According to LAK ΔSCF on r2SCAN geometries, the O atom (of those within 4 Å) whose 1s level changes most at an O vacancy holding one H (charge +1) in amorphous InGaZnO4 (cooled at 3 K/ps) (remark: not checked against measurements; a learned potential made the glass; without the cell's charged background, about 0.2 eV higher per unit of positive charge; some sites include a lasting rearrangement of the glass) has an O 1s BE shift vs. the defect-free film's O mean (average of 24 sites) of -0.04 eV, a lowest of 24 site-resolved oxygen 1s binding-energy shifts, with the oxygen mean in the defect-free film taken as zero of -1.21 eV, a XPS binding-energy shift of O 1s from the oxygen average in the defect-free film (highest value among 24 sites) of 0.92 eV, an O 1s core-level binding energy shift relative to the O average in the defect-free film, averaged over the 4 sites bonded to 1 In and 2 Ga of 0.37 eV and an average O 1s binding energy shift of the 3 O atoms coordinated by 1 In, 1 Ga and 1 Zn, with respect to the O average in the defect-free film of -0.27 eV.

According to TASK on r2SCAN+rVV10 geometries, an orthorhombic (Pca2_1) Hf<sub>0.5</sub>Zr<sub>0.5</sub>O<sub>2</sub>(111) ferroelectric capacitor with Ru(0001) electrodes at zero bias (6 cation planes thick, ordered alloy, hcp Ru strained to fit the film, abrupt single-domain model, polarization counted from cubic fluorite, with Zr in place of all the outermost cations at its top interface, polarized away from the top interface) (remark: not checked against measurements) has an E<sub>z</sub> in the film (+z along the out-of-plane polarization) of 1.5 MV/cm.

According to LAK on r2SCAN geometries, an In atom (bonded to 5 O; to 6 O without the defect; 2.59 Å from the defect) at an O vacancy holding two H (charge +2; as one H on metal and a hydroxyl; the missing O was bonded to 3 In and 1 Zn; nearest metals In at 2.2 Å, In at 2.4 Å, Zn at 2.5 Å, In at 3.1 Å and In at 3.2 Å) in amorphous In-Ga-Zn-O (In:Ga:Zn = 1:3:6) (remark: such values missed their lab check, which had only other elements; a learned potential made the glass) has a ¹¹⁵In quadrupolar coupling constant C_Q of 254 MHz.

According to PBEsol on r2SCAN geometries, diffusion of interstitial osmium in cubic ZrN [Fm-3m, No. 225] (remark: not checked against measurements) has a migration energy for three-dimensional diffusion of 0.56 eV, a dissolution energy of Os at the rate-limiting saddle point (reference: bulk osmium) of 10.68 eV, an E<sub>int</sub> − E<sub>min</sub>, with E<sub>int</sub> for the true interstitial and E<sub>min</sub> for the lowest-energy form, on a host site of 0.00 eV and a direct interstitial hopping barrier (no intermediate substitutional configuration) of 0.56 eV.

At the PBE0-D3(BJ) on r2SCAN+rVV10 geometries level, the reaction La-O + NH3 → La-NH2 + H-O of one molecule with one La-O bond in amorphous La2O3 (at one 2.36 Å bond picked as typical, with the attacked La bonded to 6 O, and the leaving O to 4 La at angles of 100°, 120° and 133° to the bond) (remark: barely checked against measurements; a learned potential made the glass; other bonds change too; probably about 0.2 eV too low, to judge by coupled cluster on molecules; the search is unsure in glasses with a metal; includes the molecule's move from another atom, where it may react more easily; the attacked bond doesn't fully break; a higher saddle may lie on the way) shows an activation energy E<sub>a</sub> from the lowest-energy pre-reaction state at the bond of 0.96 eV.

According to optB88-vdW//rev-vdW-DF2, adsorbed AlH<sub>2</sub>F on the Al-terminated ZrAl<sub>3</sub>(110) slab in the D0₂₃ structure (remark: the same calculation in rev-vdW-DF2 missed its lab check on binding energies) has a ΔG<sub>ads</sub> (harmonic approximation, 200 °C, 10 Pa) of -0.72 eV, a ΔG<sub>ads</sub> (harmonic approximation, 300 °C, 10 Pa) of -0.46 eV and a ΔG<sub>ads</sub> (harmonic approximation, 400 °C, 10 Pa) of -0.20 eV.

According to harmonic transition-state theory on rev-vdW-DF2, the surface reaction C<sub>2</sub>H<sub>4</sub>(ads) → 2 CH<sub>2</sub>(ads) on the Si-terminated (210) face of HfSi (lattice parameters b < c < a) (remark: this method missed its lab check on barriers) has a log10(k<sub>1</sub>/s⁻¹), forward step, T = 200 °C of -0.1, a log10(k<sub>1</sub>/s⁻¹), forward step, T = 300 °C of 2.0, a log10(k<sub>1</sub>/s⁻¹), forward step, T = 400 °C of 3.4, a log10 of the reverse reaction rate per site in s⁻¹ at unit coverages and 300 °C of -1.5 and a reactive sticking coefficient at 300 °C (log10) of -6.6.

According to DD-PBE0 on HSE06 geometries, nitrogen at the oxygen position next to indium at the hafnium position in m-HfO<sub>2</sub> (charge +3, spin 1/2, on the O site with 3 Hf at a mean 2.08 Å, about C1 symmetry, nucleus: Hf with 7 O at 2.03 to 2.31 Å, 3.1 Å from the atom with the most spin) (remark: the isotropic part lacks core polarization) has a Hf-177 isotropic HFCC of 22.0 MHz and a ¹⁷⁷Hf anisotropic hyperfine parameter b (A∥ = a + 2b) of 2.00 MHz.

At the LAK on r2SCAN geometries level, an O atom (bonded to 1 In and 2 Ga at 1.84 to 2.15 Å) in non-crystalline In-Ga oxide of metal composition In:Ga = 1:5 (quenched, defect-free, sample ID 3) (remark: such values missed their lab check; a learned potential made the glass) shows an electric quadrupole coupling constant C_Q of the O-17 nucleus of 5.14 MHz.

At the PBEsol ΔSCF on r2SCAN+rVV10 geometries level, a C atom (bonded to 3 H and N; C-N 1.49 Å; one of 6 alike) of intact adsorbed Ti(NMe2)4 on clean β-Si<sub>3</sub>N<sub>4</sub>(0001) surface (at a coverage of 0.67/nm²) (remark: not checked against measurements; the surface is metastable, as it has a lower form; at best metastable, as a reacted form is lower) shows a core-level C 1s binding-energy shift relative to C bonded to 3 H and N in gaseous Ti(NMe2)4, a mean over 8 such atoms of 0.47 eV.

According to harmonic transition-state theory on r2SCAN+rVV10//rev-vdW-DF2, the elementary step CCHCHCCCHCHC* + * → CHCHCCCHCHC* + C* on Ir(100) (remark: the same calculation in rev-vdW-DF2 missed its lab check on barriers) has a log10(k<sub>1</sub>/s⁻¹), forward step, T = 200 °C of -2.7, a log10(k<sub>1</sub>/s⁻¹), forward step, T = 300 °C of 0.2, a log10(k<sub>1</sub>/s⁻¹), forward step, T = 400 °C of 2.2 and a log10 of the reverse reaction rate per site in s⁻¹ at unit coverages and 300 °C of -5.2.

According to HSE06, B on C's site next to Ge on Si's site in 4H-SiC [P63mc] (4H polytype, charge 0, spin 1/2, on the hexagonal site of Si and the quasi-cubic site of C, about C1 symmetry, nucleus: Si with 4 C at 1.88 to 1.89 Å, 4.81 Å from the atom with the most spin) (remark: rough, as it's sensitive to the k-mesh; the isotropic part lacks core polarization) has a ²⁹Si A-tensor principal component of least magnitude of 5.32 MHz, an intermediate-magnitude principal value of the ²⁹Si hyperfine tensor of 13.5 MHz and a largest-magnitude principal value of the ²⁹Si hyperfine tensor of 14.0 MHz.

According to PBEsol, the band of the Hf-N stretch of N bonded to two C and Hf (mixed with the N-C stretch of CH2 bonded to C and N; the lower in wavenumber of 2 such; one mode per cell) at the reacting site after the step Ge-H* + Hf(NEtMe)4 → Ge-Hf(NEtMe)3* + HNEtMe on H-saturated Ge(100)-2×1 (two H per dimer, one on each Ge) (cell area 1.3 nm²) (remark: not checked against measurements; the product may have lower forms; rough, from few k-points) has an in-plane infrared intensity I<sub>x</sub> + I<sub>y</sub> per cell of 22 km/mol.

According to PBEsol ΔSCF on r2SCAN+rVV10 geometries, a surface Al atom (bonded to F and 3 N; 1.7 Å below the adsorbate-free surface's top heavy atom; one of 3 alike) beside intact adsorbed ZnEt2 on AlN(0001), with three F for every four top Al atoms (coverage 1.00 per nm²) (remark: its lab check passed, but had no case like this; the slab has an unscreened polarization field; the slab's own field lowers the top's lines by roughly 0.55 eV against the substrate's; at best metastable, as a reacted form is lower; a bond of the surface opens) has a XPS chemical shift of Al 2p3/2 from the substrate component of -0.34 eV.

At the r2SCAN level, an O vacancy near the interface of HfO2 on GaN(0001) (0.8 Å into the amorphous HfO2 from interface 1, the Ga face, (0001), of GaN against HfO2, at a site bonded to 1 Ga + 2 Hf) (remark: one site in one model; a metastable level in HSE06; includes a wider rearrangement of the stack; not converged with the cell's size; a lower structure may be missing; the same calculation in HSE06 missed its lab check) shows a (+2/+1) charge transition level above the VBM of GaN of 1.38 eV.

At the r2SCAN ΔSCF on HSE06 geometries level, an O atom (bonded to 1 H at 0.96 Å, 1 Si at 1.80 Å and 1 Zr at 2.25 Å; bonded to the added H; 0.8 Å into the amorphous SiO2 from the interface) at interstitial H (charge +1; 1.0 Å into the amorphous SiO2 from the interface) in a stack of layer of (100)-oriented o-Hf<sub>0.5</sub>Zr<sub>0.5</sub>O<sub>2</sub> with an amorphous SiO<sub>2</sub> underlayer (remark: atoms' shifts narrowly missed their lab check; one small model of the interface; the alloy is an ordered stand-in; includes this model's interface dipole) shows an O 1s BE shift with respect to the mean line of pristine o-Hf<sub>0.5</sub>Zr<sub>0.5</sub>O<sub>2</sub> of 1.78 eV.

According to r2SCAN, In_As near the HfO<sub>2</sub>/In-terminated InAs(001) interface (1.1 Å into the InAs from interface 2, the lower cation-terminated (001) face of InAs against HfO2, at a site bonded to 4 In, Fermi level at the VBM of InAs, against tetragonal In and grey As) (remark: one site in one model; not checked against measurements) has an E<sub>form</sub>(q = 0) of 1.78 eV, an E<sub>form</sub>(q = -1) of 2.26 eV and an E<sub>form</sub>(q = -2) of 2.84 eV.

At the level of a mean-field microkinetic model on rev-vdW-DF2 (worse than guessing on published processes), thermal ALD of TiSi2 on Si-terminated C49-TiSi2(021) (axes a < c < b) from Ti(CH3)Cl3, then SiHCl3, then H2 (doses: 10 Pa for 2 s then 100 Pa for 10 s then 100 Pa for 10 s, with 5 s purges) (remark: this model missed its lab check; the model has no sink for the precursor's carbon, so any that stays limits growth; some by-products' volatility is assumed; saturation is unsure, as dense layers rebuild the surface; etching, with solid C favoured; that may be false, as this functional puts deposition too far uphill) shows a net per-cycle Si growth at 300 °C of -3.8 atoms/nm², a net per-cycle Ti growth at 300 °C of -1.9 atoms/nm², a net per-cycle Si growth at 400 °C of -4.1 atoms/nm² and a net per-cycle Ti growth at 400 °C of -2.1 atoms/nm².

According to r2SCAN+rVV10, the reaction La-O + HBr → La-Br + H-O of one molecule with one La-O bond in La<sub>2</sub>Si<sub>2</sub>O<sub>7</sub> (amorphous) (local geometry of one site picked for a low-energy final state: 2.64 Å bond from the attacked La (9 O ligands) to the leaving O (bound to 3 La, angles to the bond 95° and 138°)) (remark: a learned potential made the glass; other bonds change too; the molecule falls apart with no barrier; the attacked bond doesn't fully break) has a ΔE<sub>ZPE</sub> for the reaction (starting from the free gas and the empty glass) of 0.16 eV.

According to r2SCAN, a recoiling Mo atom in MoS2 (2H polytype, bonded to 6 S, 150-atom cell at 0 K, at r2SCAN+rVV10's lattice, kicked along [-0.32 1 -0.68 -0.47], 16° from pointing at a bonded neighbour, on a line that passes 0.7 Å from the S atom 2.3 Å ahead, one trajectory after a recoil of 22.6 eV) (remark: not checked against measurements) has an E<sub>stored</sub> (relaxed defect configuration) of 6.01 eV.

According to HSE06 on r2SCAN geometries, an O atom (neighbours Ga at 1.83 Å (which has 4 O), Ga at 1.88 Å (4 O), Ga at 1.90 Å (4 O); 3.37 Å from the defect) at an O vacancy holding one H (charge -1; as H on metal; the missing O was bonded to 3 Ga; nearest metals Ga at 1.9 Å, Ga at 2.0 Å, Ga at 2.2 Å, Ga at 3.0 Å and Ga at 3.2 Å) in a-Ga<sub>2</sub>O<sub>3</sub> (remark: such values missed their lab check; a learned potential made the glass; metals trap two of the electrons) has an electric quadrupole coupling constant C_Q of the O-17 nucleus of 6.13 MHz and an EFG asymmetry parameter η of 0.41.

According to r2SCAN molecular dynamics, one impact of a neutral 50 eV Ar atom on hydrogen-terminated silicon (100) in the 2×1 reconstruction (one H at each end of every dimer) (θ<sub>i</sub> = 0°, b = 0.35 Å from H at +1.4 Å and 0.28 Å from Si at 0 Å relative to the top, T<sub>slab</sub> = 0 K, depth positive below the host's top atom and negative above) (remark: one trajectory, not a mean) has a slab kinetic energy at 23.9 fs of 15.67 eV, a slab kinetic energy at 34.4 fs of 37.65 eV, a slab kinetic energy at 97.6 fs of 13.95 eV, a slab kinetic energy at 192.2 fs of 12.55 eV, a slab kinetic energy at 242.8 fs of 12.04 eV and a slab kinetic energy at 311 fs of 8.84 eV.

According to PBEsol, the {100}-microfaceted close-packed step (A step) on the (111) surface of cubic Ni [Fm-3m, No. 225] (vicinal (557), 12.0 Å terraces, step height 1 ML, no reconstruction, avg. over Ni sites with CN = 9 for r<sub>cut</sub> = 2.94 Å) has a displacement u<sub>⊥</sub> from the bulk lattice site (normal to the vicinal plane, positive outwards) of -0.04 Å, a mean signed deviation of bond lengths from their bulk values of -0.6 %, a mean energy of the filled d states (E<sub>F</sub> set to zero) of -1.83 eV and an on-site magnetic moment m of 0.68 Bohr magnetons.

At the PBEsol on r2SCAN geometries level, indium at the ruthenium position in cubic RuTi [Pm-3m, No. 221] (remark: not checked against measurements) shows a dissolution energy of In with elemental bulk In and Ru as reference states of 2.12 eV.

At the binary-encounter-Bethe (BEB) theory on G0W0 levels//ωB97X-D3(BJ) level, gaseous B(NCO)3 (name: tris(isocyanato)borane) (remark: not checked against measurements) shows a Maxwellian EII rate coefficient at kT_e = 2 eV of 1.3e-16 m³/s, a Maxwellian EII rate coefficient at kT_e = 3 eV of 1.5e-15 m³/s, a Maxwellian EII rate coefficient at kT_e = 5 eV of 1.2e-14 m³/s and a Maxwellian EII rate coefficient at kT_e = 10 eV of 7.8e-14 m³/s.

At the ωB97M-V//ωB97X-D3(BJ) level, Sb(NCO)<sub>2</sub>⁺ formation via neutral loss of NCO from Sb(NCO)<sub>3</sub>⁺ in the gas phase (remark: not checked against measurements) shows a dissociation energy (T = 0 K) of 1.30 eV.

At the B3LYP-D4/C-PCM level, the third transition state in the aqueous cleavage of the Sn-N bond of SnF3-NHSn(OH)3 (a cluster model of the oxidised surface of a nitride of Sn) by H2O2 (keeping its O-O bond) (3 further explicit waters, etchant at 1 mol/L, a path on which the metal first binds the new group; at this point: Sn-N breaks) shows an interatomic distance r(Sn-N) for the bond to the departing group of 3.167 Å and a modulus of the imaginary frequency ω<sub>i</sub> of 81 1/cm.

According to optB88-vdW//rev-vdW-DF2, SiCl<sub>4</sub> adsorbed on silicon-terminated Mo<sub>3</sub>Si(110) after deposition of 8.9 at./nm² of silicon (surface cell area 1.35 nm²) (remark: the same calculation in rev-vdW-DF2 missed its lab check on clean surfaces) has an adsorption energy E<sub>ads</sub> (negative = bound) of -0.61 eV and a change in adsorption energy relative to the clean surface (positive = weaker binding) of -0.08 eV.

At the DD-r2SCAN level, Zn on Ga's site next to a vacancy of As in zinc-blende GaAs [F-43m] (net spin 0 μB at charge 0 and 1 μB at charge -1, in a metastable form at charge 0) (remark: one charge is never the lowest (negative U)) shows a ΔQ (0/-1) of 5.35 amu^½ Å and a ΔR<sub>max</sub> between charge states 0 and -1 of 0.59 Å.

At the RPBE//r2SCAN+rVV10 level, the reaction 1/2 F2(g) → F(surface) on initially clean Rh(100) after adsorption of 10.5 F atoms per nm² (1.15 nm² surface cell) (remark: r2SCAN+rVV10 missed its lab check) shows a mean reaction energy between zero coverage and this coverage of -2.26 eV and an average ΔE of reaction over the coverage range from 7.0 per nm² to the present coverage of -1.94 eV.

According to r2SCAN, an In atom (neighbours O at 2.05, 2.11, 2.18, 2.20, 2.26 and 2.58 Å; nearest metal Ga at 3.11 Å; 2.55 Å from the defect) at interstitial H (charge +1; as a hydroxyl; nearest metals In at 2.5 Å, In at 2.6 Å, Ga at 2.6 Å, In at 3.0 Å and In at 3.3 Å) in non-crystalline In-Ga oxide of metal composition In:Ga = 2:1 (remark: not checked against measurements; a learned potential made the glass; without the cell's charged background, about 0.2 eV higher per unit of positive charge; with the core hole its sign may differ) has an initial-state In 1s core-level binding energy shift relative to the In average in the defect-free film of 0.27 eV and an initial-state In 1s core-level binding energy shift relative to the same atom in the defect-free structure of 0.35 eV.

According to rev-vdW-DF2, an ordered monolayer of C6H6O (R-OH → RO* + H*, R = phenyl, H* on a surface anion) on pristine (110) surface of rutile TiO<sub>2</sub> (grafting density 3.49 molecules/nm², 2 per simulation cell) (remark: not checked against measurements; sensitive to the slab's thickness) has a per-molecule reaction energy ΔE<sub>r</sub> (from the uncoated surface and gaseous reactant, ΔE<sub>r</sub> < 0 favorable) of -1.42 eV and a SAM formation energy per area vs the unfunctionalized surface and gas-phase precursor (favorable when negative) of -4.9 eV/nm².